Simulation summary

ωB97X-D3(BJ) gives gaseous SiH2Cl⁻ (singlet, anion of: chlorosilyl radical) a distance from the silicon centre to a ligand hydrogen atom of 1.535 angstrom, a Si–Cl interatomic distance of 2.243 angstrom, a Cl–Si–H interatomic angle of 95 ° and a H–Si–H angle of 93 °.
ωB97X-D3(BJ) predicts that gaseous Hf(CH2Ph)Cl3⁺ (doublet, rearranged, cation of: (benzyl)trichlorohafnium) has a Hirshfeld charge q(Hf) of 0.60 e, a Hirshfeld charge q(Cl) per atom of -0.13 e, an integrated spin density on the Hf atom (Hirshfeld partitioning) of 0.03 and a Hirshfeld spin population per Cl atom of 0.01.
rev-vdW-DF2 gives adsorbed CHCNC on Al/Ir-terminated IrAl(110) (remark: this method missed its lab check) a formation energy E_f with respect to gaseous CH₄, NH₃ and H₂ of 5.38 eV.
LAK on r2SCAN geometries predicts that an O atom (bonded to 3 In and 1 Ga; to 1 In, 1 Ga and 1 Zn without the defect; 2.55 Å from the defect) at interstitial H (charge -1; as H on metal; nearest metals Zn at 1.6 Å, Ga at 1.8 Å, In at 3.0 Å, Zn at 3.5 Å and In at 3.5 Å) in amorphous In-Ga-Zn oxide (In:Ga:Zn = 2:1:2) (remark: such values missed their lab check; a learned potential made the glass; usually not the lowest form at this charge; includes a lasting rearrangement of the glass) has a ¹⁷O quadrupole coupling C_Q (eQV_zz/h) of -2.84 MHz.
HSE06 on r2SCAN+rVV10 geometries predicts that non-polar orthorhombic (Pbcn) HfO2 with uncompensated vacancies on 1.56% of the O sites (supercell of Hf₃₂O₆₃, σ_ij = 0 for all components) (remark: not checked against measurements) has an E − E_Pca2_1 of 14.1 meV per formula unit.
DD-RSH-CAM gives a Sn substitutional on Sc (Sn_Sc) in cubic scandium(III) oxide (8a site, CN = 6 (O), d_avg = 2.12 Å) (remark: the host's gap may be too wide; this method missed its lab check) an E(1+/1-) - E_VBM of 5.41 eV and an E_CBM - E(1+/1-) of 1.87 eV.
r2SCAN-D4//ωB97X-D3(BJ) predicts that the gas-phase dissociation SnF4(NCMe) → SnF4 + MeCN (NCMe: acetonitrile) (remark: not checked against measurements) has a bond dissociation energy (BDE) at 0 K of 0.81 eV.
r2SCAN+rVV10//rev-vdW-DF2 gives the reaction Mo((CH3)3CN)(NH2)* → Mo((CH3)3CNH)(NH)* on Mo/N-terminated β-Mo2N(001) (remark: the same calculation in rev-vdW-DF2 missed its lab check; the program warned about an electronic state; a much lower path may exist) an E_TS − E_IS, with the adsorbed reactant as initial state of 2.75 eV.
LC-ωPBE-D3(BJ)/SMD//B3LYP-D4 gives the aqueous cleavage of the Si-N bond of Si(NH2)2F-NH2 (a cluster model of silicon nitride) by F⁻ (3 further explicit waters, etchant at 1 mol/L, associative path) (remark: this method missed its lab check; ωB97M-V's Si-N barriers are far below those from measured etch rates) a Gibbs energy of activation at 25 °C taken as the largest increase from the reactants or any preceding minimum of 87.0 kJ mol⁻¹ and a log10 of the per-bond transition state theory rate in s⁻¹ at 25 °C in 1 M etchant of -2.4.
rev-vdW-DF2 gives an adlayer of NiCp on Si-terminated NiSi2(111) (slab area 1.15 × 10⁻¹⁴ cm² per cell) a work function of the adsorbate-covered surface at 0.9 per nm² of 4.32 eV, an average Bader charge per adsorbate at a coverage of 0.9 nm⁻² of -0.64 e, a work function of the adsorbate-covered surface at 1.7 per nm² of 4.12 eV, an average Bader charge per adsorbate at a coverage of 1.7 nm⁻² of -0.68 e, a work function of the adsorbate-covered surface at 2.6 per nm² of 4.07 eV and an average Bader charge per adsorbate at a coverage of 2.6 nm⁻² of -0.70 e.
one-shot HSE06 on r2SCAN+rVV10 orbitals and geometries gives a free-standing (110) slab of polar orthorhombic (Pca21) HfO₂ with 8 cation layers (polar axis along c, under +3% biaxial strain, clean surfaces) (remark: not checked against measurements) a surface energy (mean of both faces, relative to the equally strained crystal) of 1.52 J m⁻², an E − E_bulk(monoclinic P21/c, unstrained) of 601.5 meV per cation and an energy of the bulk counterpart under the same strain above the strain-free bulk P21/c phase of 143.8 meV per cation.
LAK gives an O vacancy in a stack of amorphous SiO₂ sandwiched between Ru(0001) electrodes, with an excess of 1.1 O per nm² (6.4 angstrom from the electrode's outer atomic plane at interface no. 2, inside non-crystalline SiO₂, bonding partners 2 Si, 10.5×10¹³ per square centimetre) (remark: one site in one model) a charge state adopted at the electrode's Fermi energy of 0.00 e and a number of electrons transferred from the defect to the electrode (Bader) of 0.00.
PBE0-D3(BJ)//ωB97X-D3(BJ) gives CClBr⁻ formation by electron attachment to gas-phase CHClBr with loss of a neutral hydrogen atom (remark: not checked against measurements) a thermochemical threshold E_th(0 K) of 1.94 eV.
HISS predicts that a Cu interstitial defect (Cuᵢ) in c-elemental silicon (spin magnetic moments of 0 and 1 μB in charge states +1 and 0, respectively) (remark: depends on the cell's size) has a mass-weighted atomic displacement between the relaxed +1 and 0 charge states of 0.23 amu^½ Å and a max. atomic displacement, +1/0 of 0.01 angstrom.
PBEsol on r2SCAN+rVV10 geometries gives bulk polar (Pca21) Hf0.5Zr0.5O2 (ordered alloy, at +2% biaxial strain in its (001) plane) (remark: not checked against measurements) an optical permittivity normal to (001) of 5.21.
optB88-vdW//rev-vdW-DF2 gives the reaction CH3CHCH* → CH3CCH* + H* on Rh(211) (remark: not checked against measurements) a Δ_rE for separately adsorbed species of -0.39 eV.